DFT results

formula; space group; case; functional; remark; result; experimental value
RuNi4Si10; R-3m; Ge substituting for Si (site 4 of 5), 3.33% Ge; HSE06 hybrid DFT; -; electronic DOS in a window of about ±0.4 eV centered on the Fermi energy 0.192 states/eV per atom; -
YCo2Si2; I4/mmm; (100) surface, 9.6 Å film; HISS; -; electronic DOS in a window of about ±0.2 eV centered on the Fermi energy 0.345 states/eV per atom; -
Cu2InAlO4; C2/m, #12; neutral In vacancy (V(In)), 32-atom cell, chemical potentials of the pure elements; PET-OMat-S (machine-learned potential); -; E_form 4.74 eV; -
HfTiMoPd(110) surface; P4mm, #99; film 9.1 angstroms in thickness; DFT (PBEsol); -; vacuum work function 4.36 eV; -
Ni2Cu(001) surface; I4_1/amd, #141; film 10.5 angstroms in thickness; r2SCAN+rVV10; doubtful: it includes the strain energy of another functional's geometry; E_surf 2.44 J m-2; -
FrTl2F7; Cmmm, #65; neutral Tl vacancy (V(Tl)), 30-site supercell; r2SCAN meta-GGA; -; "total spin magnetic moment of the cell 3 Bohr magnetons; maximum local spin moment 0.687 Bohr magnetons"; -
CaSc4Zn5; P4/mmm; (101) surface, 13.2 Å film; HSE06 hybrid DFT; -; calculated energy gap 0.00 eV; -
Ti4Co4Cu4Ga2AlIn; I-42m, #121; -; r2SCAN meta-GGA; -; "density ρ 7.645 g cm⁻³; average nearest-neighbor distance 2.523 Å; lattice parameter a 5.934 Å; c 11.88 Å; average distance from Al to its 8 nearest neighbors 2.504 Å; average distance from In to its 8 nearest neighbors 2.678 Å"; -
V3RuRh4; Amm2, #38; neutral vanadium vacancy (Vac(V)) (site 1 of 3), 32-site supercell; r2SCAN meta-GGA; -; "average outward displacement of the defect's nearest neighbors -0.023 Å; max. displacement of host atoms 0.085 Å"; -
Pt5In; Cmmm; (010) surface, 17.9 Å film; DFT (PBEsol); -; vacuum work function 5.63 eV; -
Cd3HgS3Se(010) surface; Cm, #8; film 4.2 angstroms in thickness; DFT (PBEsol); -; ionization potential (IP) 5.94 eV; -
Zr10MnSb5; C2, #5; neutral Sb vacancy (V(Sb)) (next to 10 Zr), 32-site supercell; r2SCAN meta-GGA; -; "average outward displacement of the defect's nearest neighbors -0.063 Å; max. displacement of host atoms 0.327 Å"; -
CrRh6Ga; P4/mmm; -; DFT (PBEsol); -; "electronic DOS in a window of about ±0.4 eV centered on the Fermi energy 0.946 states/eV per atom; spin polarization near the Fermi level 9.56 %; maximum local spin moment 0.948 Bohr magnetons"; -
Ga4P3As; Cmc21; neutral As vacancy, 32-atom cell; DFT-LDA; doubtful; "total spin magnetic moment of the cell 0.454 Bohr magnetons; maximum local spin moment 0.107 Bohr magnetons"; -
IrGa4Al; I4/mcm, #140; -; SCAN; -; electronic DOS in a window of about ±0.4 eV centered on the Fermi energy 0.342 states/eV per atom; -
Ta2VW3; P4/mmm; neutral O interstitial, 24-atom cell, from the pure elements; MS-B86bl; doubtful: it includes the strain energy of another functional's geometry; E_form 0.04 eV; -
Cu3NiO4; Fmmm, #69; -; DFT (PBEsol); doubtful; volume per atom 10.4 Å³/atom; -
GeSi2C2Sn; P6_3mc, #186; -; r2SCAN meta-GGA; -; "lattice parameter a 3.496 Å; c 17.65 Å"; -
MnGaGe; P4/nmm, #129; Zn-for-Ga substitution (Zn(Ga)), 1 out of 8; r2SCAN meta-GGA; -; "electronic DOS in a window of about ±0.4 eV centered on the Fermi energy 0.443 states/eV per atom; spin polarization near the Fermi level -20.34 %; total spin magnetic moment of the cell 25.43 Bohr magnetons; maximum local spin moment 3.401 Bohr magnetons"; -
TiNb3CN3(11-20) surface; R3m, #160; film 4.6 angstroms in thickness; r2SCAN+SOC; -; electronic DOS in a window of about ±0.2 eV centered on the Fermi energy 0.567 states/eV per atom; -
Hf3Nb4C2N5; Cm, #8; neutral Hf vacancy (V(Hf)) (site 2 of 3), 42-atom cell, chemical potentials of the pure elements; DFT (PBEsol); -; E_form 3.42 eV; -
Sc2PdCuAl4; Amm2, #38; Ti-for-Sc substitution (Ti(Sc)) (next to 10 Al and 3 Cu), 1 out of 8; r2SCAN meta-GGA; -; "lattice parameter a 6.626 Å; unit cell dimension b 4.135 Å; c 9.672 Å; average distance from the dopant site to its 13 nearest neighbors 2.984 Å; volume change per atom -1.115 %"; -
YbRu2Si2; I4/mmm, #139; -; HISS; -; electronic DOS in a window of about ±0.4 eV centered on the Fermi energy 0.292 states/eV per atom; -
Ta3Nb2Au; P4/mmm, #123; neutral Ta vacancy (V(Ta)) (next to 4 Au, 4 Nb and 6 Ta), 24-site supercell; HSE06 hybrid DFT; -; electronic DOS in a window of about ±0.4 eV centered on the Fermi energy 0.791 states/eV per atom; -
CuSbSnS4; Imma, #74; -; rMS-RPBEl; -; electronic DOS in a window of about ±0.4 eV centered on the Fermi energy 0.224 states/eV per atom; -
InGaAl3N5; Imm2, #44; neutral Ga-on-In antisite (Ga(In)), 50-atom cell, chemical potentials of the pure elements; r2SCAN+D3(BJ)-ATM; -; E_form -1.29 eV; -
EuGa(001) surface; C2/m, #12; film 10.5 angstroms in thickness; HISS; -; "electronic DOS in a window of about ±0.2 eV centered on the Fermi energy 0.493 states/eV per atom; spin polarization near the Fermi level -12.03 %; maximum local spin moment 7.028 Bohr magnetons"; -
Ga2BP3(010) surface; Cm, #8; film 5.4 angstroms in thickness; DFT (PBEsol); doubtful; vacuum work function 5.55 eV; -
VRu3; Pm-3m; (111) surface, 10.8 Å film; PET-OMat-S (machine-learned potential); -; E_surf 2.12 J m-2; -
Zn2GeSi2O8; C2/m, #12; Sb-for-Si substitution (Sb(Si)), dopant: Sb, 16.7%; r2SCAN+D3(BJ)-ATM; -; "total spin magnetic moment of the cell 1 Bohr magnetons; maximum local spin moment 0.212 Bohr magnetons"; -
Mg2SiO4; Cmc21; Cr substituting for Mg (4-fold site), 1 in 12; r2SCAN meta-GGA; -; "total spin magnetic moment of the cell 4 Bohr magnetons; maximum local spin moment 3.228 Bohr magnetons"; -
scheelite-type YVO4; -; Ni-for-vanadium substitution (Ni(V)), dopant: Ni, 10%; DSH; doubtful: the cells may be in different spin or electronic states, so their differences needn't come from the stated change; "calculated maximum gap around the Fermi energy 3.550 eV; calculated occupied-unoccupied gap 1.608 eV; total spin magnetic moment of the cell 3 Bohr magnetons; maximum local spin moment 1.995 Bohr magnetons"; undoped YVO4 (I41/amd): band gap 3.5 eV